DFT results

We ran RPBE//rev-vdW-DF2 on the reaction ZrCp2Cl2* + H* → ZrCp2Cl* + HCl* on Al-terminated D023-ZrAl3(110) (remark: the path's real top is probably higher; only an estimate, as no saddle converged) and found that its activation barrier from reactants adsorbed at infinite separation is 1.80 eV.

We ran rev-vdW-DF2 on the reaction Ti(CH3)Cl3* + H* → Ti(CH3)Cl2* + HCl* on Si/Ti-terminated C54-TiSi2(131) (axes a < b < c) (remark: this method missed its lab check; the path's real top is probably higher; probably too high; only an estimate, as no saddle converged; a reactant or product has no intact minimum) and found that its activation barrier from reactants adsorbed at infinite separation is 2.18 eV.

We ran rev-vdW-DF2 on the surface reaction HI(ads) + O(ads) → OH(ads) + I(ads) on Mo(110) bearing 10.7 preadsorbed O per nm² (surface cell area 1.12 nm²) (remark: this method missed its lab check on clean surfaces' barriers; the layer has a lower arrangement that the search missed) and found that its activation barrier from reactants adsorbed at infinite separation is 0.70 eV, its reverse activation barrier from the separately adsorbed products is 1.94 eV and its coverage-induced shift of the transition-state energy from its clean-surface value, both relative to the gas phase is 1.14 eV.

We ran RPBE//rev-vdW-DF2 on Pt(CH$_3$)$_2$(CO)$_2$* + O* → Pt(CH$_3$)$_2$(CO)* + CO$_2$* on Pt(111) and found that its activation barrier from reactants adsorbed at infinite separation is 1.13 eV.

When the Langmuir–Hinshelwood step cyclo[CCHCH(O)CHCH](a) + O(a) → cyclo[CCCHCH(O)CH](a) + OH(a) over Ir(100) is calculated with rev-vdW-DF2 (remark: this method missed its lab check), the activation barrier from reactants adsorbed at infinite separation is 1.17 eV.

We ran r2SCAN+rVV10//rev-vdW-DF2 on the reaction ScCl3* + SiCl3* → ScCl2* + SiCl4* on Sc/Si-terminated ScSi(010) (axes c < a < b) (remark: the same calculation in rev-vdW-DF2 missed its lab check; only an estimate, as no saddle converged; a reactant or product has no intact minimum; further bonds break past the saddle) and found that its activation barrier from reactants adsorbed at infinite separation is 4.35 eV.

When CHCHCH* + O* → CHCHC* + OH* on Rh(100) is calculated with optB88-vdW//rev-vdW-DF2 (remark: the same calculation in rev-vdW-DF2 missed its lab check), the activation barrier from reactants adsorbed at infinite separation is 0.84 eV.

When the surface step NH$_2$* + O* ⟶ NH* + OH* on NiAl(100) terminated by Al is calculated with optB88-vdW//rev-vdW-DF2 (remark: the same calculation in rev-vdW-DF2 missed its lab check), the activation barrier from reactants adsorbed at infinite separation is 1.35 eV.

We ran RPBE//rev-vdW-DF2 on the reaction CoCp2* + O* → Co(Cp)* + cyclo[CH(O)CHCHCHCH]* on Co(0001) (remark: only an estimate, as no saddle converged) and found that its activation barrier from reactants adsorbed at infinite separation is 1.71 eV.